DFT results

## β-Si3N4(0001) with 6.0 OH and 6.0 NH per nm², reaction O-H* + MoCp2H2 → O-MoH(C5H5)2* + H2 (MoCp2H2 = bis(cyclopentadienyl)dihydridomolybdenum), 1.50 nm² cell
rev-vdW-DF2//r2SCAN+rVV10 results
remark: r2SCAN+rVV10 missed its lab check on barriers; the slab has a lower form
activation barrier from the adsorbed state: 1.55 eV
apparent barrier (transition state vs. separated reactants): 0.81 eV

## amorphous InGaZnO4, O atom (bonded to 1 In and 2 Zn; 3.52 Å from the defect) at interstitial H (charge -1; as a hydroxyl; nearest metals Zn at 2.2 Å, Zn at 2.3 Å, Ga at 2.4 Å, In at 2.7 Å and In at 3.0 Å)
DFT-r2SCAN results
remark: not checked against measurements; a learned potential made the glass; it may ionize in a larger cell; metals trap two of the electrons, and in HSE06 such forms are almost never as stable as charge +1; includes a lasting rearrangement of the glass; without the cell's charged background, about 0.2 eV higher per unit of positive charge; with the core hole its sign may differ
ΔE_B(O 1s, initial state) with respect to the pristine-film O average: -0.60 eV
initial-state ΔBE(O 1s) vs. the same atom without the defect: 0.14 eV

## substitutional P at the Al site 2.2 Å below the Al/Ir-terminated IrAl(110) surface
r2SCAN+rVV10 on rescaled rev-vdW-DF2 geometries results
remark: the same calculation in rev-vdW-DF2 missed its lab check on pure metals
substitution energy E_sub with PH₃ gas minus 3/2 H₂ as the P reservoir and solid Al as the Al reservoir: 2.04 eV
impurity segregation energy, E(this site) − E(same site type 4.4 Å deep): -0.88 eV

## AlN, Ni interstitial (Niᵢ)
G0W0 from r2SCAN + r2SCAN relaxation energies results
remark: a lower state may be missing; less sure for a partly filled d or f shell; the host's gap may be too narrow; not converged with the cell's size; not checked against measurements
transition level ε(+/0) measured from the VBM: 3.19 eV

## clean Si(111)-2×2 with adatoms, band of the rock of CH3 bonded to Si (mixed with the wag of SiH2 bonded to C and Si; 2 modes per cell) at the reacting site after the step SiH3CH3(g) → SiH2CH3* + H* (at an adatom and the nearest rest atom (bare Si and bare Si)), supercell cross-section 1.5 nm²
DFT-PBEsol results
remark: the product may have lower forms
intensity-weighted harmonic frequency ΣI_iω_i/ΣI_i: 832 cm⁻¹

## C in Fd3̄m, substitutional B neighboring the H interstitial (B_C–Hᵢ), defect charge of 0
DFT-r2SCAN results
remark: such values missed their lab check
initial-state C 1s BE shift vs. pristine bulk (one atom at 2.6 Å from the defect center, lower-valued of 2 distinct environments there): -0.04 eV
initial-state C 1s core-level binding energy shift relative to the pristine crystal, averaged over 2 atoms at 2.6 Å from the defect center (higher value of 2 inequivalent site types at that distance): 0.18 eV
ΔE_B(C 1s) relative to the perfect crystal (initial state, mean of 2 atoms 2.9 Å from the defect centre): -0.10 eV

## SiH3Cl adsorbed on Ir(111)
detailed balance with unit sticking on rev-vdW-DF2 results
remark: this method missed its lab check on binding energies; some starts fell apart, so it may be short-lived
base-10 logarithm of the desorption rate constant in s⁻¹ at 200 °C: 11.1
base-10 logarithm of the desorption rate constant in s⁻¹ at 300 °C: 11.7
base-10 logarithm of the desorption rate constant in s⁻¹ at 400 °C: 12.1

## hydrolysis of the Si–N bond in the SiCN cluster model Si(CH₃)(OH)₂-NHSiH₃ by H2O in aqueous solution, alt. to lowest path found, associative mechanism, pure H₂O, 3 additional explicit H₂O
ωB97M-V/C-PCM//B3LYP-D4 results
remark: this method missed its lab check; ωB97M-V's Si-N barriers are far below those from measured etch rates
Gibbs free energy barrier at 25 °C (largest rise from the reactants or any preceding minimum): 105.4 kJ/mol

## TiO₂ in the rutile structure, I4̄ film, (001) orientation, in-plane lattice interpolated 25% from unstrained toward WO₂
DFT (LDA) results
remark: not checked against measurements; its symmetry isn't settled
elastic strain energy relative to the stress-free state: 21.0 meV per formula unit
average in-plane stress (tensile positive): 6.1 GPa
epitaxial strain (biaxial, positive if tensile): 1.69 %

## amorphous multicomponent oxide with In, Ga and Zn cations in a mole ratio of 2:3:1, Ga atom (neighbours O at 1.78, 1.80, 1.91 and 1.93 Å; nearest metal Ga at 2.95 Å; 4.72 Å from the defect) at an O vacancy (charge +1; the missing O was bonded to 1 In and 2 Ga; nearest metals Ga at 1.7 Å, In at 2.1 Å, Ga at 2.6 Å, Ga at 2.6 Å and Ga at 3.4 Å)
LAK on r2SCAN geometries results
remark: a learned potential made the glass; this form is never the stable one in HSE06
s contribution to the local spin moment in the PAW sphere: 0.004 electrons
p contribution to the atom's net spin in its projector augmented-wave (PAW) sphere: 0.004 electrons
d-orbital spin population in the atom's PAW sphere: 0.001 electrons

## SiH₂F₂(ads) → SiH₂F(ads) + F(ads) on Si-terminated tetragonal WSi₂(112)
rev-vdW-DF2 results
remark: not checked against measurements
energy of reaction with all species adsorbed separately: -0.97 eV

## clean RuAl(110), surface Ru atom (bonded to 6 Al and 4 Ru, and to O and N of the adsorbate; 0.1 Å above the adsorbate-free surface's top heavy atom) beside intact adsorbed Co(CO)3(NO), adsorbed at a surface density of 1.00 × 10¹⁴ per cm²
r2SCAN on r2SCAN+rVV10 geometries results
remark: at best metastable, as a reacted form is lower
ground-state q_Bader(Ru): -1.24 e
q_Bader(Ru) with the core hole (hole charge included): -1.16 e

## gaseous SnMe3(iPr), name: isopropyltrimethyltin
B2GP-PLYP-D3(BJ)//ωB97X-D3(BJ) results
remark: not checked against measurements
vertical IE: 8.73 eV
AIE: 7.77 eV

## H₂S on hydroxyl-covered β-Ga₂O₃(010), terminal OH density 5.8 nm⁻², bridging OH density 5.8 nm⁻², coverage 0.73 × 10¹⁴ cm⁻², molecular state
HSE06-D3//r2SCAN+rVV10 results
remark: not checked against measurements
adsorption energy (negative if bound): -0.59 eV

## monoclinic HfO₂ in P2₁/c, Co interstitial (Coᵢ), charge +3, spin 1, about Ci symmetry, nucleus: O with 3 Hf at 2.07 to 2.08 Å, 3.64 Å from the atom with the most spin, mean of 2 alike
DD-PBE0 on HSE06 geometries results
Fermi contact hyperfine coupling a_iso of ¹⁷O: -0.70 MHz
¹⁷O axial hyperfine parameter b with A∥ = a + 2b: -0.68 MHz
eQV_zz/h at the ¹⁷O nucleus: -0.79 MHz
atomic spin population (Voronoi partitioning): 0.004 electrons

## PtAl in P2₁3, Pt self-interstitial (Ptᵢ), in an interstitial hole (non-split), lowest formation energy among the sites found
PBEsol + dilute-defect thermodynamics with r2SCAN vibrations results
remark: not checked against measurements
log10 c_eq (per lattice site) at 400 °C, stoichiometric composition: -27.7
base-10 logarithm of the equilibrium number of defects per lattice site at 400 °C in off-stoichiometric material with 0.2 at.% excess aluminum: -34.0
base-10 logarithm of the equilibrium number of defects per lattice site at 400 °C in off-stoichiometric material with 0.2 at.% excess platinum: -23.4